DFT results

formula  system  theory  remark  initial-state O 1s core-level binding energy shift relative to the O average in the defect-free film [eV]  defect-induced initial-state shift in the O 1s binding energy of the same atom [eV]
amorphous multicomponent oxide with In, Ga and Zn cations in a mole ratio of 3:1:2  O atom (bonded to 3 In and 1 Ga; 3.18 Å from the defect) at an O vacancy holding one H (charge -1; as H on metal; the missing O was bonded to 1 In, 1 Ga and 2 Zn; nearest metals Zn at 1.9 Å, Ga at 1.9 Å, Zn at 2.4 Å, In at 3.2 Å and Ga at 3.4 Å)  r²SCAN  not checked against measurements; a learned potential made the glass; it may ionize in a larger cell; metals trap two of the electrons, and in HSE06 such forms are almost never as stable as charge +1; without the cell's charged background, about 0.2 eV higher per unit of positive charge; with the core hole its sign may differ  0.25  -0.07
amorphous multicomponent oxide with In, Ga and Zn cations in a mole ratio of 2:1:2  O atom (bonded to 1 In and 3 Ga; 3.28 Å from the defect) at interstitial H (charge -1; as H on metal; nearest metals In at 1.8 Å, In at 2.0 Å, In at 3.0 Å, Ga at 3.0 Å and Zn at 3.2 Å)  r²SCAN  not checked against measurements; a learned potential made the glass; usually not the lowest form at this charge; without the cell's charged background, about 0.2 eV higher per unit of positive charge; with the core hole its sign may differ  0.33  -0.06
amorphous multicomponent oxide with In, Ga and Zn cations in a mole ratio of 5:1:3  O atom (bonded to 1 In and 2 Ga; 2.98 Å from the defect) at an O vacancy holding one H (charge +1; as H on metal; the missing O was bonded to 2 In, 1 Ga and 1 Zn; nearest metals In at 2.0 Å, In at 2.2 Å, Zn at 2.5 Å, Ga at 2.8 Å and Zn at 3.6 Å)  r²SCAN  not checked against measurements; a learned potential made the glass; the structure isn't a minimum in HSE06; without the cell's charged background, about 0.2 eV higher per unit of positive charge; with the core hole its sign may differ  0.82  0.24
amorphous In-Ga-Zn oxide (In:Ga:Zn = 10:1:1)  O atom (bonded to 4 In; to 3 In without the defect; 2.99 Å from the defect) at interstitial H (charge -1; as a hydroxyl; nearest metals In at 2.6 Å, In at 2.6 Å, In at 2.6 Å, In at 2.7 Å and In at 3.4 Å)  r²SCAN  not checked against measurements; a learned potential made the glass; it may ionize in a larger cell; metals trap two of the electrons, and in HSE06 such forms are almost never as stable as charge +1; without the cell's charged background, about 0.2 eV higher per unit of positive charge; with the core hole its sign may differ  0.00  0.08
a-InGaZnO4 at a low density of 4.75 g/cm³  O atom (of a hydroxyl; neighbours Ga at 1.81 Å (which has 4 O), Zn at 1.96 Å (4 O); H at 1.034 Å; 1.03 Å from the defect) at interstitial H (charge +1; as a hydroxyl; nearest metals Ga at 2.2 Å, Zn at 2.3 Å, Zn at 2.4 Å, In at 3.1 Å and Ga at 3.1 Å)  r²SCAN  not checked against measurements; a learned potential made the glass; includes a lasting rearrangement of the glass; without the cell's charged background, about 0.2 eV higher per unit of positive charge; with the core hole its sign may differ  0.73  1.02
amorphous In-Ga-Zn oxide (In:Ga:Zn = 4:2:3)  O atom (bonded to 1 In, 1 Ga and 1 Zn; to 2 In, 1 Ga and 1 Zn without the defect; 3.26 Å from the defect) at an O vacancy holding two H (charge 0; as two H on metals; the missing O was bonded to 4 In; nearest metals In at 2.1 Å, In at 2.2 Å, In at 2.6 Å, In at 2.6 Å and In at 3.3 Å)  r²SCAN  not checked against measurements; a learned potential made the glass; with the core hole its sign may differ  -0.04  -0.19
amorphous In-Ga mixed oxide with a molar In-to-Ga ratio of 1:1  O atom (bonded to 2 In and 1 Ga; 3.13 Å from the defect) at an O vacancy holding one H (charge +1; as H on metal; the missing O was bonded to 3 In and 1 Ga; nearest metals Ga at 1.8 Å, In at 2.3 Å, In at 2.4 Å, Ga at 3.2 Å and In at 3.3 Å)  r²SCAN  not checked against measurements; a learned potential made the glass; without the cell's charged background, about 0.2 eV higher per unit of positive charge; with the core hole its sign may differ  0.32  -0.06
amorphous multicomponent oxide with In, Ga and Zn cations in a mole ratio of 2:2:1  O atom (bonded to 3 Ga; 2.12 Å from the defect) at interstitial H (charge +1; as a hydroxyl; nearest metals Ga at 2.4 Å, In at 2.5 Å, Ga at 2.5 Å, Zn at 2.6 Å and Ga at 2.9 Å)  r²SCAN  not checked against measurements; a learned potential made the glass; without the cell's charged background, about 0.2 eV higher per unit of positive charge; with the core hole its sign may differ  0.87  0.22
amorphous multicomponent oxide with In, Ga and Zn cations in a mole ratio of 3:2:1  O atom (bonded to 3 In; 2.83 Å from the defect) at an O vacancy holding one H (charge +1; as H on metal; the missing O was bonded to 3 In and 1 Ga; nearest metals Ga at 2.1 Å, In at 2.2 Å, In at 2.3 Å, In at 2.6 Å and Zn at 3.6 Å)  r²SCAN  not checked against measurements; a learned potential made the glass; without the cell's charged background, about 0.2 eV higher per unit of positive charge; with the core hole its sign may differ  0.04  0.18
amorphous In-Ga mixed oxide with a molar In-to-Ga ratio of 3:1  O atom (bonded to 3 In; 2.71 Å from the defect) at an O vacancy (charge 0; the missing O was bonded to 4 In; nearest metals In at 1.9 Å, In at 2.1 Å, In at 2.3 Å, In at 3.0 Å and Ga at 3.2 Å)  r²SCAN  not checked against measurements; a learned potential made the glass; it may ionize in a larger cell; with the core hole its sign may differ  -0.33  0.15
amorphous multicomponent oxide with In, Ga and Zn cations in a mole ratio of 5:1:6  O atom (bonded to 1 In and 3 Zn; 2.96 Å from the defect) at an O vacancy holding one H (charge -1; as H on metal; the missing O was bonded to 2 In and 2 Zn; nearest metals Zn at 1.8 Å, In at 2.0 Å, Zn at 2.3 Å, In at 2.7 Å and In at 3.7 Å)  r²SCAN  not checked against measurements; a learned potential made the glass; it may ionize in a larger cell; metals trap two of the electrons, and in HSE06 such forms are almost never as stable as charge +1; without the cell's charged background, about 0.2 eV higher per unit of positive charge; with the core hole its sign may differ  0.20  -0.10
amorphous In-Zn mixed oxide with a molar In-to-Zn ratio of 5:1  O atom (bonded to 3 In and 1 Zn; 3.09 Å from the defect) at an O vacancy holding two H (charge +2; as one H on metal and a hydroxyl; the missing O was bonded to 4 In and 1 Zn; nearest metals Zn at 2.0 Å, In at 2.3 Å, In at 2.6 Å, In at 2.7 Å and In at 2.8 Å)  r²SCAN  not checked against measurements; a learned potential made the glass; without the cell's charged background, about 0.2 eV higher per unit of positive charge; with the core hole its sign may differ  0.14  0.20
amorphous In-Ga-Zn oxide (In:Ga:Zn = 4:1:1)  O atom (bonded to 3 In and 1 Zn; 3.28 Å from the defect) at interstitial H (charge +1; as a hydroxyl; nearest metals In at 2.6 Å, Zn at 2.6 Å, In at 2.7 Å, In at 2.8 Å and Ga at 3.2 Å)  r²SCAN  not checked against measurements; a learned potential made the glass; without the cell's charged background, about 0.2 eV higher per unit of positive charge; with the core hole its sign may differ  0.24  0.18
amorphous In2O3  O atom (bonded to 3 In; 2.52 Å from the defect) at interstitial H (charge -1; as H on metal; nearest metals In at 1.9 Å, In at 2.0 Å, In at 2.8 Å, In at 2.8 Å and In at 3.1 Å)  r²SCAN  not checked against measurements; a learned potential made the glass; usually not the lowest form at this charge; includes a lasting rearrangement of the glass; without the cell's charged background, about 0.2 eV higher per unit of positive charge; with the core hole its sign may differ  -0.10  -0.14
amorphous In-Zn mixed oxide with a molar In-to-Zn ratio of 1:5  O atom (bonded to 4 Zn; to 5 Zn without the defect; 2.55 Å from the defect) at an O vacancy (charge +2; the missing O was bonded to 4 Zn; nearest metals Zn at 2.1 Å, Zn at 2.5 Å, Zn at 2.6 Å, Zn at 2.7 Å and Zn at 3.7 Å)  r²SCAN  not checked against measurements; a learned potential made the glass; includes a lasting rearrangement of the glass; without the cell's charged background, about 0.2 eV higher per unit of positive charge; with the core hole its sign may differ  0.49  0.29
amorphous multicomponent oxide with In, Ga and Zn cations in a mole ratio of 1:1:2  O atom (bonded to 2 In, 1 Ga and 1 Zn; 2.63 Å from the defect) at an O vacancy (charge +2; the missing O was bonded to 1 In, 1 Ga and 2 Zn; nearest metals Zn at 1.7 Å, In at 2.3 Å, Ga at 2.5 Å, Zn at 3.1 Å and Zn at 3.3 Å)  r²SCAN  not checked against measurements; a learned potential made the glass; includes a lasting rearrangement of the glass; without the cell's charged background, about 0.2 eV higher per unit of positive charge; with the core hole its sign may differ  0.35  0.68
amorphous In-Ga-Zn oxide (In:Ga:Zn = 1:2:1)  O atom (bonded to 3 In and 1 Ga; 3.02 Å from the defect) at an O vacancy (charge 0; the missing O was bonded to 1 In, 2 Ga and 1 Zn; nearest metals In at 1.4 Å, Ga at 1.8 Å, Zn at 2.5 Å, Ga at 2.5 Å and Ga at 3.5 Å)  r²SCAN  not checked against measurements; a learned potential made the glass; with the core hole its sign may differ  0.13  -0.04
amorphous multicomponent oxide with In, Ga and Zn cations in a mole ratio of 1:3:6  O atom (bonded to 2 In, 1 Ga and 1 Zn; 3.44 Å from the defect) at an O vacancy (charge 0; the missing O was bonded to 1 In, 1 Ga and 1 Zn; nearest metals Ga at 1.7 Å, In at 1.8 Å, Zn at 2.5 Å, Zn at 3.3 Å and Zn at 3.5 Å)  r²SCAN  not checked against measurements; a learned potential made the glass; with the core hole its sign may differ  -0.15  -0.21
amorphous In-Ga oxide (In:Ga = 1:5)  O atom (bonded to 1 In and 2 Ga; 2.58 Å from the defect) at an O vacancy holding one H (charge +1; as H on metal; the missing O was bonded to 1 In and 3 Ga; nearest metals Ga at 2.0 Å, In at 2.3 Å, Ga at 2.4 Å, Ga at 2.9 Å and In at 3.6 Å)  r²SCAN  not checked against measurements; a learned potential made the glass; without the cell's charged background, about 0.2 eV higher per unit of positive charge; with the core hole its sign may differ  -0.10  -0.07
amorphous In-Ga-Zn oxide (In:Ga:Zn = 1:1:4)  O atom (bonded to 2 Ga and 2 Zn; 2.72 Å from the defect) at an O vacancy holding one H (charge +1; as H on metal; the missing O was bonded to 2 Ga and 1 Zn; nearest metals Zn at 1.9 Å, Ga at 1.9 Å, Ga at 1.9 Å, Ga at 3.2 Å and Ga at 3.4 Å)  r²SCAN  not checked against measurements; a learned potential made the glass; without the cell's charged background, about 0.2 eV higher per unit of positive charge; with the core hole its sign may differ  0.65  0.20